GdAgOTe (P4/nmm, no. 129) by HSE06 hybrid DFT → ΔEf -1.95 eV per atom
Sr3Mg2Ag2As4 (P-3m1, no. 164) by PET-MAD-S 1.6 (machine-learned potential) → ΔEf -1.03 eV per atom